Compound, Symmetry, System, Functional, Remark, Result, experimental value
"freestanding (010)-oriented ZrO2 thin film 2 cation layers thick, cut from the ferroelectric orthorhombic Pca2_1 phase", -, "polar c axis, coverage of 2 H2O per 27 Å² on each face", r2SCAN on r2SCAN+rVV10 geometries, the same calculation in r2SCAN+rVV10 missed its lab check, "surface energy (mean of both faces, relative to the crystal and free H2O at 0 K) -0.15 J/m²", -
a free-standing (100) film of 8 cation layers cut from tetragonal (P42/nmc) HfO2, -, "indexed on a 3.6 × 3.6 × 5.2 Å cell, with 1 × (O replaced by 2 F) on each face per 37 Å² cell", r2SCAN on r2SCAN+rVV10 geometries, not checked against measurements; it may have no barrier to the lower form; only metastable, "surface energy (mean of both faces, relative to the crystal and free HF and H2O at 0 K) 0.33 J/m²; magnitude of the difference between its faces' vacuum levels 0.00 eV", -
"free-standing (11-20) film of hexagonal La2O3, space group P-3m1, 8 cation layers thick", -, "hkl in the 3.9 × 3.9 × 6.1 Å cell setting, 4 H2O/41 Å² adsorbed on each face", PBEsol on r2SCAN+rVV10 geometries, the same calculation in r2SCAN+rVV10 missed its lab check, "surface energy (mean of both faces, relative to the crystal and free H2O at 0 K) -0.83 J/m²; energy change from the bare film (per H2O taken up, negative if favorable) -1.229 eV", -
a free-standing (100) film of 12 cation layers cut from tetragonal (P42/nmc) Hf0.5Zr0.5O2, -, "indexed on a 3.6 × 3.6 × 5.2 Å cell, Hf and Zr in alternate planes, bare", r2SCAN on r2SCAN+rVV10 geometries, not checked against measurements, surface energy (mean of both faces) 1.38 J/m²; magnitude of the difference between its faces' vacuum levels 0.01 eV, -
unsupported (10-10) slab of corundum-type α-Ga2O3 (space group R-3c) containing 6 cation layers, -, "indices defined for lattice constants 5.0, 5.0, 13.4 Å, nothing adsorbed", r2SCAN+rVV10, not checked against measurements; it may have no barrier to the lower form; only metastable, surface energy (mean of both faces) 2.00 J/m²; energy relative to the bulk β (C2/m) phase 695.8 meV per cation; energy above the lowest structure found for this film 35 meV per cation; magnitude of the difference between its faces' vacuum levels 0.00 eV, -
Ti, P63/mmc, "(11-27) surface, unreconstructed, vicinal to (0001)", RPBE on rescaled PBEsol geometries, not checked against measurements, surface energy 1.95 J/m², "Ti (phase not stated): mean surface energy 1.7 J/m² (high temperature, printed temperature unit doubtful)"
"unsupported orthorhombic SnO2(001) film (α-PbO2 type, Pbcn, 3 cation layers)", -, "indices defined for lattice constants 4.7, 5.7, 5.2 Å, nothing adsorbed", PBEsol in Quantum ESPRESSO on r2SCAN+rVV10 geometries, not checked against measurements, surface energy (mean of both faces) 1.56 J/m², -
Pt, Fm-3m, "(401) face, vicinal to (100), no surface reconstruction", RPBE on rescaled PBEsol geometries, not checked against measurements, surface energy 1.63 J/m², Pt (Fm-3m): mean surface energy 2.28 J/m² (polycrystal)
unsupported (-201) nanosheet of 6 cation layers taken from the θ polymorph of Al2O3 (C2/m), -, "2 HF adsorbed per side per 41 Å², (2×1) surface unit cell, indices of the 11.8 × 2.9 × 5.6 Å bulk cell", r2SCAN+rVV10, not checked against measurements, "surface energy (mean of both faces, relative to the crystal and free HF at 0 K) -0.31 J/m²; energy relative to the bulk α (corundum, R-3c) phase and free HF at 0 K 11.6 meV per cation; energy of the crystal that it was cut from relative to the bulk α (corundum, R-3c) phase 76.9 meV per cation; energy change from the bare film (per HF taken up, negative if favorable) -2.480 eV", -
"substrate-free brookite-type TiO2 film ((111) orientation, 4 cation layers)", -, "hkl in the 9.2 × 5.4 × 5.1 Å cell setting, 4 HF/74 Å² adsorbed on each face", r2SCAN on r2SCAN+rVV10 geometries, not checked against measurements, "surface energy (mean of both faces, relative to the crystal and free HF at 0 K) -0.38 J/m²; energy change from the bare film (per HF taken up, negative if favorable) -1.588 eV", -
"P42/mnm bct GaN (100) film, free-standing, 6 cation layers", -, "4 H2O adsorbed per side per 35 Å², (2×1) surface unit cell, indices of the 5.5 × 5.5 × 3.2 Å bulk cell", one-shot HSE06 on r2SCAN+rVV10 orbitals and geometries, the same calculation in r2SCAN+rVV10 missed its lab check, "surface energy (mean of both faces, relative to the crystal and free H2O at 0 K) -1.12 J/m²; energy change from the bare film (per H2O taken up, negative if favorable) -1.261 eV", -
W, Im-3m, "(901) face, vicinal to (100), no surface reconstruction", r2SCAN+rVV10 on rescaled PBEsol geometries, not checked against measurements, surface energy 4.68 J/m², W (Im-3m): mean surface energy 2.9 J/m²
Ni, Fm-3m, "(221) face, vicinal to (111), no surface reconstruction", PBEsol, not checked against measurements, surface energy 2.59 J/m², "Ni (fcc, Fm-3m): mean surface energy 2.27 J/m² (best value, extrapolated to 0 K)"
Co, Fm-3m, "(100) face, unreconstructed surface", PBEsol, not checked against measurements, surface energy 2.94 J/m², "Co (Fm-3m): mean surface energy 2.282 J/m² (high temperature, near melting point)"
"unsupported orthorhombic GeO2(001) film (α-PbO2 type, Pbcn, 6 cation layers)", -, "2 H2O adsorbed per side per 46 Å², (2×1) surface unit cell, indices of the 4.3 × 5.3 × 4.8 Å bulk cell", one-shot HSE06 on r2SCAN+rVV10 orbitals and geometries, the same calculation in r2SCAN+rVV10 missed its lab check, "surface energy (mean of both faces, relative to the crystal and free H2O at 0 K) 0.45 J/m²; energy change from the bare film (per H2O taken up, negative if favorable) -1.085 eV", -
"a free-standing (111) film of 5 cation layers cut from cubic (fluorite, Fm-3m) CeO2", -, "at -2% biaxial strain, bare", LDA on r2SCAN+rVV10 geometries, not checked against measurements, "surface energy (mean of both faces, relative to the equally strained crystal) 0.92 J/m²; energy relative to the bulk cubic (fluorite, Fm-3m) phase without strain 279.1 meV per cation; energy of the equally strained crystal that it was cut from relative to the bulk cubic (fluorite, Fm-3m) phase without strain -2.0 meV per cation; magnitude of the difference between its faces' vacuum levels 0.00 eV", -